DFT (PBE) run on ZrTi2H3 (Pm), Mo at the Ti position (site 2 of 2), substitution level 1/8 finished: density of states within about 0.4 eV of the Fermi level = 0.645 states/eV per atom
DFT (PBE) run on C15 ScAl2 (Fd-3m) finished: density of states within about 0.4 eV of the Fermi level = 0.540 states/eV per atom
optB86b-vdW run on TaWS2Se2 (P3m1) finished: density of states within about 0.4 eV of the Fermi level = 0.351 states/eV per atom
DFT (PBE) run on pyrite-type copper disulfide finished: density of states within about 0.4 eV of the Fermi level = 0.462 states/eV per atom
revPBE run on Be3Cu (C2/m), neutral missing Cu atom, 24-atom host supercell finished: density of states within about 0.4 eV of the Fermi level = 0.177 states/eV per atom
DFT (PBEsol) run on MgCuAl2 (Cmcm), neutral interstitial H, 32-atom host supercell finished: density of states within about 0.4 eV of the Fermi level = 0.261 states/eV per atom
LAK run on Lu8Te (P-62m) finished: density of states within about 0.4 eV of the Fermi level = 0.799 states/eV per atom
DFT-LDA run on tantalum digermanide (P3212) finished: density of states within about 0.4 eV of the Fermi level = 0.326 states/eV per atom
TPSS run on ZrCo2 (Fd-3m), neutral Co on the Zr site, 24-atom host supercell finished: density of states within about 0.4 eV of the Fermi level = 1.260 states/eV per atom, spin polarisation near the Fermi level = -36.82 %, net spin moment of the cell = 12.56 μB, largest spin moment on one atom = 1.335 μB
DFT (PBE) run on antiperovskite Mn3GaC (remark: doubtful: the k-mesh, or the interpolation on it, may be too coarse) finished: density of states within about 0.4 eV of the Fermi level = 0.865 states/eV per atom, spin polarisation near the Fermi level = -31.48 %
DFT (PBEsol) run on YNb6Sn6 (P6/mmm), Al substituting for Sn (site 2 of 3), 16.7% Al finished: density of states within about 0.4 eV of the Fermi level = 0.505 states/eV per atom
DFT (PBE) run on InCu3O2 (R-3m) finished: density of states within about 0.4 eV of the Fermi level = 0.104 states/eV per atom
optB86b-vdW run on Na5C3N6 (Im-3m), P at the C position, substitution level 1/6 (remark: doubtful) finished: density of states within about 0.4 eV of the Fermi level = 0.217 states/eV per atom
DFT-LDA run on Au2Hg6SO3 (Pmm2) finished: density of states within about 0.4 eV of the Fermi level = 0.357 states/eV per atom
DFT (PBE) run on Ti3NbN4 (R-3m), Hf at the Nb position, substitution level 1/4 finished: density of states within about 0.4 eV of the Fermi level = 0.386 states/eV per atom
PBE+D3(BJ) run on TiWMoReS8 (Pmm2) finished: density of states within about 0.4 eV of the Fermi level = 0.185 states/eV per atom, energy of mixing from W2MoReS8 and Ti2MoReS8 in the Pmm2 structure = -64.11 meV/atom